First-principles data

[HSE06-D3(BJ)//r2SCAN+rVV10] Si(111) with one H bonded to every outermost Si atom, etch step (*Si)SiCl3 + H(g) → *Si• + SiHCl3(g) (H• breaking the last Si-Si back bond), 1.15 nm² surface cell (remark: this method missed its lab check on barriers; no saddle was found; semilocal DFT tends to lower or remove radicals' barriers): overall barrier including desorption (largest rise from any state to a later one) = 0.47 eV